First-principles data

Q: What does LDA give for MgZn5S5Se (Cm)?
A: The conduction-band effective mass is 0.16 m_0.

Q: What does r²SCAN+D3(BJ) give for Ba2CdO3 (C2/c)?
A: The conduction-band effective mass is 0.43 m_0.